First-principles data

GGA-PBEsol predicts that LiHg3 (0001) (space group #194) has a workfunction of 4.05 eV.

r²SCAN predicts that Co2GaGe (210) (space group #225) has a workfunction of 4.53 eV.

r²SCAN gives the (103) surface of YCuSb2 (space group P4/nmm) a workfunction of 4.28 eV.

GGA-PBEsol gives the (110) surface of Heusler Ni2NbGa (space group Fm-3m) (no spin) a workfunction of 4.40 eV.

r²SCAN gives Fe5Sn (40-1) (space group #12) a workfunction of 4.08 eV.

r²SCAN predicts that the (111) surface of Pt2Sn (space group I4/mmm) has a workfunction of 4.65 eV.

r²SCAN gives Cu2ZrSn (111) (space group #225) a workfunction of 4.81 eV.

r²SCAN gives La5Sb4Te (001) (space group #71) a workfunction of 2.81 eV.

r²SCAN predicts that CaCuSn3 (100) (space group #107) has a workfunction of 3.90 eV.

RPBE predicts that the (10-14) surface of AgSnSe2 (silver tin diselenide) (space group #166) has a workfunction of 4.52 eV.

r²SCAN gives Zr3Fe2Si3 (010) (space group #63) a workfunction of 3.50 eV.

r²SCAN predicts that Ti3Si (310) (space group #86) has a workfunction of 3.65 eV.

r²SCAN gives the (112) surface of SrPdTl2 (space group Cmcm) a workfunction of 3.45 eV.

r²SCAN gives Pd4Ag (01-15) (space group #166) a workfunction of 5.03 eV.

GGA-PBEsol predicts that TaGe (210) (space group #198) has a workfunction of 4.57 eV.

r²SCAN predicts that YMg2Pt (010) (space group #63) has a workfunction of 2.91 eV.